Computed values

the gas-phase dissociative ionization e⁻ + GeMeEt → GeEt⁺ + CH3 + 2 e⁻
functional: B2GP-PLYP-D3(BJ)//ωB97X-D3(BJ)
remark: not checked against measurements
thermochemical threshold energy at 0 K: 9.51 eV

electron-impact ion-pair formation from gas-phase InF₃ giving InF₂⁺ and F⁻
functional: r2SCAN-D4//ωB97X-D3(BJ)
remark: not checked against measurements
thermochemical threshold energy at 0 K: 10.08 eV

the gas-phase dissociative electron attachment e⁻ + Si(CF3)F2 → Si(CF3)F⁻ + F
functional: B2GP-PLYP-D3(BJ)//ωB97X-D3(BJ)
remark: not checked against measurements
thermochemical threshold energy at 0 K: 3.65 eV

gas-phase ion-pair formation e⁻ + Mo(cod)(CO)3 → Mo(CO)3⁻ + cod⁺ + e⁻, cod: 1,5-cyclooctadiene
functional: ωB97M-V//ωB97X-D3(BJ)
remark: not checked against measurements
thermochemical threshold energy at 0 K: 9.76 eV

gas-phase dissociative electron attachment e⁻ + SnH2(NMe2)2 → SnH2(NMe2)⁻ + NMe2
functional: B2GP-PLYP-D3(BJ)//ωB97X-D3(BJ)
remark: not checked against measurements
thermochemical threshold energy at 0 K: 0.66 eV

gas-phase dissociative ionization e⁻ + GaMe(OMe)2 → Ga(OMe)2⁺ + CH3 + 2 e⁻
functional: B2GP-PLYP-D3(BJ)//ωB97X-D3(BJ)
remark: not checked against measurements
thermochemical threshold energy at 0 K: 10.50 eV

OH⁺ + HfO(OH) + 2e⁻ fragmentation channel of gas-phase HfO(OH)₂ under electron impact
functional: CCSD(T)//ωB97X-D3(BJ)
remark: not checked against measurements
thermochemical threshold energy at 0 K: 18.10 eV

InH₂⁻ formation through loss of neutral OH in DEA to gaseous InH₂(OH)
functional: r2SCAN-D4//ωB97X-D3(BJ)
remark: not checked against measurements
thermochemical threshold energy at 0 K: 2.50 eV